First-principles data

rhombohedral perovskite CuLaO3 was studied in HSEsol, where its net magnetization equals 0.0 μB/atom.

CoPrSbH(112) in P4/nmm was studied in DFT (r2SCAN), where its surface formation energy equals 0.9 J m-2.

Zr3GeC2 in P63/mmc was studied in DFT (r2SCAN), where its ρ equals 6.64 g/cm³, its energy above the convex hull of competing phases equals 0 meV atom⁻¹, its atomization energy per atom equals 7.00 eV per atom and its DOS at EF equals 0.26 per eV per atom.

Within r2SCAN+rVV10, harmonic, Hg4Te3Se in I-42m is found to have a lowest zone-center optical phonon frequency from r2SCAN (imaginary modes shown as negative) of 9 1/cm, a frequency of the top phonon branch at Γ at the r2SCAN level, ignoring LO-TO splitting of 159 1/cm, a lowest r2SCAN vibrational frequency among modes that double the unit cell (negative for an imaginary mode) of -4 1/cm and a maximum phonon wavenumber at the r2SCAN level of 162 1/cm.

Within hybrid DFT (HSE06), Zn4CdSe4S in Imm2 is found to have a theoretical bandgap of 2.4 eV.

Within r2SCAN+rVV10, Ba11In6O3 in I4/mcm is found to have a ρ of 5.68 g/cm³, an energy above the convex hull of competing phases of -6 meV atom⁻¹, an atomization energy per atom of 3.69 eV per atom and a DOS at EF of 0.63 per eV per atom.

Cu5Pt5Pr2 in Pmmm was studied in DFT (r2SCAN), where its mean atomic volume equals 17 Å3/atom.

Y4GeS3 in R-3m was studied in DFT (r2SCAN), where its net magnetization equals 0.0 μB/atom.

Within DFT (r2SCAN), In5MgLa in P4/mmm is found to have a mean atomic volume of 27 Å3/atom.

AlV2B6 in P6/mmm was studied in DFT (r2SCAN), where its mean atomic volume equals 8 Å3/atom.

CdCu2SiSeS3 in Cm was studied in DFT (r2SCAN), where its ρ equals 4.63 g/cm³, its energy above the convex hull of competing phases equals 14 meV atom⁻¹ and its atomization energy per atom equals 3.71 eV per atom.

Al5Fe2 in C2/m was studied in DFT (r2SCAN), where its mean atomic volume equals 14 Å3/atom.

SrAl3Si in I4mm was studied in DFT (r2SCAN), where its mean atomic volume equals 21 Å3/atom.

Within DFT (r2SCAN), the (110) surface of ZrRh3B in Pm-3m is found to have a surface formation energy of 2.3 J m-2.

NiCrB in Cmcm (non-spin-polarized) was studied in DFT (r2SCAN), where its mean atomic volume equals 9 Å3/atom.

Al12Sr7BaO24Se2(11-20) in R3m was studied in DFT (r2SCAN), where its ionization energy equals 3.3 eV.